Computed values

Task: estimate the TASK result for an ultrathin sheet of GeSbTe (Pnna) (2 layers).
Answer: valence band maximum below the vacuum level 5.15 eV

Q: What does PBEsol give for a Zn2HgS3(010) slab (Fdd2) (17.6 Å film)?
A: The valence band maximum below the vacuum level is 5.86 eV.

Q: What does PBEsol give for the (110) surface of RbAg3Se2 (C2/m) (8.3 Å film)?
A: The valence band maximum below the vacuum level is 4.14 eV.

Task: estimate the r2SCAN result for a GaIn4As2Sb3(100) slab (I-4m2) (8.9 Å film).
Answer: valence band maximum below the vacuum level 4.71 eV

Task: estimate the HISS result for the (100) surface of Cs3AuGe4 (Pmmn) (7.1 Å film).
Answer: valence band maximum below the vacuum level 2.63 eV

Q: What does HISS give for the (100) surface of NiSb2O6 (P42/mnm) (7.0 Å film)?
A: The valence band maximum below the vacuum level is 9.44 eV.

Q: What does vdW-DF-cx give for a SnPdAg2F8(110) slab (P-1) (7.5 Å film)?
A: The valence band maximum below the vacuum level is 6.59 eV.

Q: What does TPSS give for a SnGe2Se2Te(110) slab (Cmc2_1) (5.7 Å film)?
A: The valence band maximum below the vacuum level is 4.47 eV.

Q: What does r2SCAN give for a NbK3Se2Te2(110) slab (Fmm2) (12.1 Å film)?
A: The valence band maximum below the vacuum level is 5.38 eV.

Q: What does HISS give for an ultrathin sheet of Ga6In2Se7S (Cm) (2 layers) (remark: doubtful)?
A: The valence band maximum below the vacuum level is 6.33 eV.

Q: What does HSEsol give for the (001) surface of InAlSe2 (C2/c) (12.3 Å film)?
A: The valence band maximum below the vacuum level is 5.38 eV.

Q: What does SOGGA give for an AgMgCl3(11-20) slab (R-3) (13.0 Å film)?
A: The valence band maximum below the vacuum level is 6.84 eV.

Q: What does HSE03 give for a sheet of MgMoF6 (C2/m) (1 layer)?
A: The valence band maximum below the vacuum level is 7.52 eV.

Q: What does HISS give for Mn substituting for Cr in a sheet of CrI3 (1 in 8)?
A: The valence band maximum below the vacuum level is 6.68 eV.

Task: estimate the r²SCAN+D3(BJ)-ATM result for the (010) surface of InGa3PAs3 (P1) (8.1 Å film).
Answer: valence band maximum below the vacuum level 5.26 eV

Task: estimate the LDA result for a Cs2TeCl4Br2(100) slab (I4/mmm) (7.5 Å film).
Answer: valence band maximum below the vacuum level 6.54 eV

Q: What does r2SCAN give for a CaHSBr(11-20) slab (P6_3mc) (4.3 Å film)?
A: The valence band maximum below the vacuum level is 7.17 eV.

Q: What does r²SCAN+rVV10 give for a (001)-oriented surface of cadmium hexafluorozirconate (CdZrF6) (Fm-3m) (12.7 Å film)?
A: The valence band maximum below the vacuum level is 9.91 eV.

Q: What does r²SCAN+D4 give for a RbCsHOCl(010) slab (Cm) (12.9 Å film)?
A: The valence band maximum below the vacuum level is 3.77 eV.

Q: What does r2SCAN give for an AlIrBaO6(11-20) slab (P312) (7.6 Å film)?
A: The valence band maximum below the vacuum level is 5.98 eV.

Q: What does LDA give for a (010)-oriented surface of lithium orthoantimonate (Li3SbO4) (P2/c) (12.2 Å film)?
A: The valence band maximum below the vacuum level is 6.20 eV.

Q: What does HSE06 give for a BiSnNi(11-20) slab (R-3m) (4.2 Å film)?
A: The valence band maximum below the vacuum level is 4.36 eV.

Q: What does TASK give for a cubic barium disilicide(001) slab (5.0 Å film)?
A: The valence band maximum below the vacuum level is 2.62 eV.

Task: estimate the PBEsol result for a NaKRbSb(10-10) slab (P-3m1) (9.7 Å film).
Answer: valence band maximum below the vacuum level 2.44 eV

Q: What does r2SCAN give for a SnTi2O6(11-20) slab (P-31m) (10.0 Å film)?
A: The valence band maximum below the vacuum level is 7.77 eV.

Q: What does MS0 give for a TlCs2Sb(010) slab (P2_1/m) (4.7 Å film)?
A: The valence band maximum below the vacuum level is 2.91 eV.

Q: What does HSE12s give for the (10-11) surface of Ce2N2Se (P-3m1) (15.1 Å film)?
A: The valence band maximum below the vacuum level is 2.91 eV.

Q: What does PBEsol give for a vanadium-on-Ti substitution in a sheet of titanium dibromide (TiBr2) (8.33% V)?
A: The valence band maximum below the vacuum level is 4.17 eV.

Q: What does LDA give for an AgAuK2O4(010) slab (Amm2) (6.4 Å film)?
A: The valence band maximum below the vacuum level is 4.07 eV.

Q: What does r2SCAN give for an ultrathin sheet of AlB2N3 (P6_3/mcm) (3 layers)?
A: The valence band maximum below the vacuum level is 5.53 eV.

Task: estimate the HSE03 result for a Zn4MgS3Te2(11-20) slab (R3m) (6.0 Å film).
Answer: valence band maximum below the vacuum level 6.10 eV

Q: What does rVV10 give for an ultrathin sheet of In6TeS2Se3 (Cm) (2 layers) (remark: doubtful)?
A: The valence band maximum below the vacuum level is 5.60 eV.